Calculated properties

Q: What does LDA (VWN) give for SrCaRu$_4$Ga$_{10}$ [C2/m, #12] (remark: doubtful: it includes the strain energy of another functional's geometry)?
A: The energy of mixing ΔE$_{mix}$ (reference states: SrRu$_2$Ga$_5$ and CaRu$_2$Ga$_5$, both in space group Immm) is -2.178 meV per atom.